* polar orthorhombic hafnium(IV) oxide (space group Pca21), zirconium-hydrogen pair (Zr_Hf–H_i), charge +1, C1 symmetry, local vibrational mode: the 3rd highest of 3, a bend or wag of H across its bond to O: RPBE at r2SCAN's lattice (remark: may lie within the host's longitudinal optical band) harmonic frequency 796 cm⁻¹
* clean Mo(110) surface, band of the symmetric W-F stretch of F bonded to Mo and W (mixed with the Mo-F stretch of F bonded to Mo and W; one mode per cell) at the reacting site after the step WF4* → WF3* + F* (earlier: WF6 dissociates at its bond to F, then the fragment gives F to the face), 1.1 nm² surface cell: r2SCAN+rVV10 (remark: such values missed their lab check in r2SCAN+rVV10; the product may have lower forms) harmonic vibrational frequency 488 cm⁻¹
* InGaZnO4 (amorphous, surface OH: 6.9 nm⁻²), band of the Ga-O stretch of O bonded to Ga and Mo (mixed with the Mo-O stretch of O bonded to Ga and Mo; one mode per cell) at the reacting site after the step O-H* + MoO2Cl2 → O-MoO2Cl* + HCl, 1.2 nm² surface cell: r2SCAN+rVV10 (remark: such values missed their lab check in r2SCAN+rVV10; one small patch, and a learned potential made the glass; the product may have lower forms; less sure, as it couples to atoms that were held) harmonic vibrational frequency 488 cm⁻¹, vibrational wavenumber in the harmonic approximation with hydrogen exchanged for deuterium 488 cm⁻¹
* 4H-carborundum, magnesium-phosphorus pair (Mg_Si–P_C), 4H polytype, charge 0, Cs but nearly C3v symmetry, local vibrational mode: the 2nd highest of 4, in a phonon gap: r2SCAN meta-GGA (remark: its lab check passed, but had no case like this) harmonic frequency 719 cm⁻¹, harmonic mode frequency ω (defect Mg as ²⁶Mg instead of ²⁴Mg) 716 cm⁻¹
* amorphous SiO2 with 4.1 OH per nm², band of the Si-O stretch of OH bonded to Si (the lower in wavenumber of 2 such; one mode per cell) at the reacting site after the step O-H* + SiMe3(NC4H8) → O-SiMe2(NC4H8)* + CH4, 1.5 nm² cell: rev-vdW-DF2 (remark: such values missed their lab check in r2SCAN+rVV10; one small patch, and a learned potential made the glass; the product may have lower forms) harmonic vibrational frequency 904 cm⁻¹
* hydrogen-terminated silicon (100)-(2×1) with one hydrogen atom at each end of every dimer, band of the antisymmetric Mo-Cl stretch of Cl bonded to Mo (mixed with the motion of the slab's own bonds; 2 modes per cell) at the reacting site after the step Si-H* + MoOCl4 → Si-MoOCl3* + HCl, 1.2 nm² surface cell: rev-vdW-DF2 (remark: the product may have lower forms; less sure, as it couples to atoms that were held) intensity-weighted harmonic frequency ΣI_iω_i/ΣI_i 370 cm⁻¹
* indium monophosphide (InP), nitrogen-oxygen pair (N_P–O_P), charge -1, C1 but nearly Cs symmetry, local vibrational mode: the highest of 5, mainly a stretch of In-N: RPBE at r2SCAN's lattice ω_harm (64-site cell, 1 k-point) 456 cm⁻¹
* gallium monoarsenide (GaAs), nitrogen-vacancy pair (N_As–Vac_As), charge +1, C1 symmetry, local vibrational mode: the 2nd highest of 3: HSE06 at r2SCAN's lattice (remark: the cell may be too small) ω_harm (64-site cell, 1 k-point) 445 cm⁻¹
* germanium (Ge), boron-phosphorus pair (B_Ge–P_Ge), at the measured lattice, charge 0, C3v symmetry, local vibrational mode: the 2nd highest of 4, mainly a stretch of P-B: RPBE ω_harm (64-site cell, 1 k-point) 522 cm⁻¹
* aluminium nitride (AlN), yttrium-hydrogen pair (Y_Al–H_i), charge +1, Cs symmetry, local vibrational mode: the 3rd highest of 4, a bend or wag of H across its bond to N: r2SCAN meta-GGA harmonic frequency 960 cm⁻¹
* aluminium arsenide (AlAs), carbon-hydrogen pair (C_As–H_i), charge 0, C3v symmetry, local vibrational mode: the 3rd highest of 9, a bend or wag of H across its bond to C, 2-fold degenerate: RPBE at r2SCAN's lattice ω_harm (64-site cell, 1 k-point) 562 cm⁻¹
* β-Si3N4(0001) (NH2: 6.0 nm⁻², NH: 6.0 nm⁻²), band of the antisymmetric Mo-F stretch of F bonded to Mo (mixed with the torsion of NH2 bonded to Si; one mode per cell) at the reacting site after the step N-MoF5* + NH3 → N-MoF4(NH2)* + HF (earlier: MoF6 binds at N-H and loses F as HF; one surface proton had also moved), 1.5 nm² surface cell: rev-vdW-DF2 (remark: such values missed their lab check in r2SCAN+rVV10; the product may have lower forms; less sure, as it couples to atoms that were held) harmonic vibrational frequency 460 cm⁻¹